First-principles data

PBE0-D3(BJ)//ωB97X-D3(BJ) predicts that the electron-impact fragmentation of Hf(CF<sub>3</sub>)Cl<sub>3</sub> gas into a rearranged Hf(CF<sub>3</sub>)Cl<sub>2</sub>⁺ cation and the atomic anion Cl⁻ (remark: not checked against measurements) has a thermodynamic energy threshold E<sub>thr</sub> at 0 K of 7.60 eV. PBE0-D3(BJ)//ωB97X-D3(BJ) gives the gas-phase dissociative electron attachment e⁻ + RuMeCl3 → RuMeCl2⁻ + Cl (remark: not checked against measurements; a ground state's spin is unsure) a thermodynamic energy threshold E<sub>thr</sub> at 0 K of 0.14 eV. ωB97M-V//ωB97X-D3(BJ) predicts that the gas-phase dissociative electron attachment e⁻ + WO(NMe2) → WO⁻ + NMe2 (remark: not checked against measurements) has a thermodynamic energy threshold E<sub>thr</sub> at 0 K of 2.44 eV. B2GP-PLYP-D3(BJ)//ωB97X-D3(BJ) gives the gas-phase ion-pair formation e⁻ + CdBr → Cd⁺ + Br⁻ + e⁻ (remark: not checked against measurements) a thermodynamic energy threshold E<sub>thr</sub> at 0 K of 7.06 eV. B2GP-PLYP-D3(BJ)//ωB97X-D3(BJ) predicts that the NF₂ + H⁻ channel of DEA to gaseous NHF₂ (remark: not checked against measurements) has a thermodynamic energy threshold E<sub>thr</sub> at 0 K of 2.49 eV. r2SCAN-D4//ωB97X-D3(BJ) gives the gas-phase dissociative ionization e⁻ + GaMe(NiPr2) → Ga(NiPr2)⁺ + CH3 + 2 e⁻ (remark: not checked against measurements) a thermodynamic energy threshold E<sub>thr</sub> at 0 K of 8.02 eV. r2SCAN-D4//ωB97X-D3(BJ) gives the gas-phase dissociative electron attachment e⁻ + ZnMe(GeH3) → ZnMe + GeH3⁻ (remark: not checked against measurements) a thermodynamic energy threshold E<sub>thr</sub> at 0 K of 1.22 eV. B2GP-PLYP-D3(BJ)//ωB97X-D3(BJ) gives the gas-phase dissociative electron attachment e⁻ + Si(OH)(OEt)2 → Si(OH)(OEt) + OEt⁻ (remark: not checked against measurements) a thermodynamic energy threshold E<sub>thr</sub> at 0 K of 1.24 eV. r2SCAN-D4//ωB97X-D3(BJ) gives the gas-phase ion-pair formation e⁻ + Ge(vinyl)4 → Ge(vinyl)3⁺ + C2H3⁻ + e⁻ (remark: not checked against measurements) a thermodynamic energy threshold E<sub>thr</sub> at 0 K of 9.04 eV. r2SCAN-D4//ωB97X-D3(BJ) gives the gas-phase dissociative electron attachment e⁻ + Al(Me-amd) → Al⁻ + Me-amd (Me-amd: N,N'-dimethylacetamidinato) (remark: not checked against measurements) a thermodynamic energy threshold E<sub>thr</sub> at 0 K of 3.59 eV. CCSD(T)//ωB97X-D3(BJ) gives the gas-phase dissociative ionization e⁻ + MeCN → CN⁺ + CH3 + 2 e⁻ (parent molecule: acetonitrile) a thermodynamic energy threshold E<sub>thr</sub> at 0 K of 19.20 eV. ωB97M-V//ωB97X-D3(BJ) gives electron-impact dissociative attachment of CHF=CF gas producing CHFC + F⁻ (parent molecule: 1,2-difluorovinyl radical) (remark: not checked against measurements) a thermodynamic energy threshold E<sub>thr</sub> at 0 K of 0.93 eV. B2GP-PLYP-D3(BJ)//ωB97X-D3(BJ) gives Br⁺ fragment ion production via e⁻ + InOBr → InO + Br⁺ + 2e⁻ in the gas phase (remark: not checked against measurements) a thermodynamic energy threshold E<sub>thr</sub> at 0 K of 14.53 eV. B2GP-PLYP-D3(BJ)//ωB97X-D3(BJ) gives the gas-phase ion-pair formation e⁻ + CoMe(CO) → Co(CO)⁺ + CH3⁻ + e⁻ (remark: not checked against measurements) a thermodynamic energy threshold E<sub>thr</sub> at 0 K of 9.71 eV. PBE0-D3(BJ)//ωB97X-D3(BJ) predicts that the gas-phase dissociative electron attachment e⁻ + SnH3(OMe) → SnH3 + OCH3⁻ (remark: not checked against measurements) has a thermodynamic energy threshold E<sub>thr</sub> at 0 K of 1.69 eV. PBE0-D3(BJ)//ωB97X-D3(BJ) predicts that the gas-phase ion-pair formation e⁻ + Co(OMe) → Co⁺ + OCH3⁻ + e⁻ (remark: not checked against measurements; a ground state's spin is unsure) has a thermodynamic energy threshold E<sub>thr</sub> at 0 K of 9.03 eV.